At the AM05 level, Zn₂AgNi₂Ca in P3̄m1 shows a theoretical band gap Eg of 0.0 eV.
At the PET-OMat-S (machine-learned potential) level, RhY₃Mg₃Si₂ in P6̄2m shows an arithmetic mean of the Voigt and Reuss shear moduli of 48.48 GPa, an E_VRH of 119.4 GPa, a single-crystal elastic constant C11 of 131.4 GPa, a single-crystal elastic constant C12 of 38.26 GPa, a single-crystal elastic constant C13 of 51.77 GPa and a single-crystal elastic constant C33 of 121.7 GPa.
According to DFT (PBEsol), AlAuBa₂O₄ in P4/mmm has a formation enthalpy of -2.4 eV atom⁻¹.
At the rigid-ion Morse (force field) level, TiSiO₄ in I4̄ (+3% (001) biaxial strain) shows a volume per atom of 20 Å³ per atom.
According to DFT-LDA, InVTiHfC in Pmmm has a density of states N(E) averaged over approximately EF ± 0.4 eV of 0.768 states/eV per atom.
According to hybrid DFT (HSE06), Mo₃N₂ in R3̄m has a density of states N(E) averaged over approximately EF ± 0.2 eV of 0.406 states/eV per atom.
At the HSEsol level, perovskite LuLaO₃ shows a theoretical band gap Eg of 6.2 eV. Experimentally, it has an optical gap of 5.6 eV (perovskite).
At the DFT (PBEsol) level, CuAu₄ in I4/mmm shows a K0 of 174 GPa.
At the HISS level, beta-CdAg₂I₄ in I4̄2m (-2.4% (100) biaxial strain) shows a lowest ω_opt(Γ) (< 0 if imaginary) of 29.08 cm^-1.
According to RPA@r2SCAN, AlTi₃B in Pm3̄m has a formation enthalpy of -0.4 eV atom⁻¹.
At the hybrid DFT (HSE06) level, stannite Cu2ZnGeS4 in I-42m (+1.6% uniaxial strain along [001]) (remark: without LO-TO splitting) shows an ω_max(Γ) of 387 cm^-1.
At the DFT (r2SCAN) level, ordered ZnSn₀.₅Si₀.₅Sb₀.₅P₁.₅ in P1 shows an a of 5.671 Å, a unit cell dimension b of 5.692 Å, a unit cell dimension c of 6.868 Å, a calculated density of 4.512 g cm⁻³ and an average nearest-neighbor distance ⟨dNN⟩ of 2.366 Å.
According to vdW-DF, Al₅Co₄Si₃ in P4̄3m has a formation enthalpy of -0.3 eV atom⁻¹.
According to DFT-LDA, ordered Sr₀.₅Ca₀.₅ZnSi in P3̄m1 has a formation enthalpy of -0.5 eV atom⁻¹.
According to MACE-MPA-0 (machine-learned potential), In₂Zr in Fddd (remark: without LO-TO splitting) has an ω_max(Γ) of 175 cm^-1.
According to DFT (r2SCAN), AgTe₂S in Cm has an a of 8.163 Å, a unit cell dimension b of 3.887 Å, a unit cell dimension c of 7.188 Å, a calculated density of 6.112 g cm⁻³, an average nearest-neighbor distance ⟨dNN⟩ of 2.535 Å and a β angle of the conventional unit cell of 109.7 deg.